The neutral point defect C$_{i}$ in Pd$_{2}$ZrP$_{2}$ (P-3m1) (30-atom cell, from the pure elements) was studied in DFT-PBEsol, where its formation energy equals 2.80 eV.
Within OFR2, a neutral Mg vacancy (next to 12 Mg) in Mg7Al (I4/mmm) (40-atom cell, Al-rich) (remark: doubtful: it includes the strain energy of another functional's geometry) is found to have a formation energy of 0.81 eV.
The neutral point defect C$_{i}$ in Ti$_{2}$HfGe$_{2}$ (P4/mbm) (30-atom cell, from the pure elements) was studied in DFT-PBEsol, where its formation energy equals 0.24 eV.
Within r2SCAN+rVV10, a neutral Ag vacancy (site 2 of 2) in Ba2Ag2Se3 (P-1) (28-atom cell, from the pure elements) (remark: doubtful: it includes the strain energy of another functional's geometry) is found to have a formation energy of 0.99 eV.